Computed values

r²SCAN+rVV10 gives C$_4$H$_7$InO$_5$ (space group Cmcm) a hole mass (along a) of 3.6 m_e, a hole mass (along b) of 4.7 m_e and a hole mass (along c) of 8.0 m_e.

r²SCAN+U predicts that chromium(II) orthosilicate (space group Fddd) has a hole mass (along c) of 3.2 m_e, a hole mass (along b) of 4.3 m_e and a hole mass (along a) of 42 m_e.

r2SCAN meta-GGA gives Ra$_2$Cu$_2$NpS$_5$ (space group C2/m) a hole mass (along b) of 0.61 m_e, a hole mass (at 3° from a) of 2.2 m_e and a hole mass (at 3° from the normal to the ab plane) of 6.7 m_e.

r²SCAN+rVV10 gives HgAs (space group R-3m) a hole mass (in the ab plane) of 4.0 m_e and a hole mass (along c) of 0.082 m_e.

r²SCAN+rVV10 gives Cs$_2$NaAlBr$_6$ (space group P$\bar{3}$m1) a hole mass (in the ab plane) of 1.5 m_e and a hole mass (along c) of 4.5 m_e.

r2SCAN meta-GGA predicts that Hf2ZrN4 (space group Cmcm) has a hole mass (along c) of 0.39 m_e, a hole mass (along b) of 2.1 m_e and a hole mass (along a) of 3.9 m_e.

r²SCAN+U predicts that Ba$_4$CaMn$_2$O$_9$ (space group P321) has a hole mass (in the ab plane) of 14 m_e and a hole mass (along c) of 16 m_e.

r2SCAN meta-GGA gives BaGaF$_5$ (space group C2/c) a hole mass (at 17° from c) of 5.3 m_e, a hole mass (at 17° from the normal to the bc plane) of 5.9 m_e and a hole mass (along b) of 20 m_e.

r²SCAN+rVV10 predicts that RbNa2Sn2Br7 (space group Imm2) has a hole mass (along a) of 0.13 m_e and a hole mass (along c) of 0.15 m_e.

r²SCAN+rVV10 predicts that POF (space group P2$_1$) has a hole mass (along b) of 0.52 m_e, a hole mass (at 3° from c) of 1.3 m_e and a hole mass (at 3° from the normal to the bc plane) of 30 m_e.

r²SCAN+rVV10 predicts that LiTlAl$_2$Br$_8$ (space group P$\bar{3}$) has a hole mass (in the ab plane) of 8.5 m_e and a hole mass (along c) of 3.5 m_e.

r²SCAN+rVV10 predicts that Ba$_8$P$_5$I (space group I$\bar{4}$) has a hole mass (in the ab plane) of 1.8 m_e and a hole mass (along c) of 0.62 m_e.

r²SCAN+rVV10 predicts that RbCaCdBr$_5$ (space group C2/c) has a hole mass (at 9° from [101]) of 1.6 m_e, a hole mass (along b) of 5.0 m_e and a hole mass (at 15° from [10−1]) of 8.8 m_e.

r²SCAN+rVV10 gives FrTaCl$_6$ (space group C2/c) a hole mass (at 18° from the normal to the ab plane) of 5.1 m_e, a hole mass (along b) of 12 m_e and a hole mass (at 18° from a) of 13 m_e.

r2SCAN meta-GGA gives RbTlSO4 (space group #63) a hole mass (along c) of 0.75 m_e, a hole mass (along b) of 0.94 m_e and a hole mass (along a) of 6.2 m_e.

r2SCAN meta-GGA gives germanium(IV) sulfate (space group R3) a hole mass (in the ab plane) of 16 m_e and a hole mass (along c) of 11 m_e.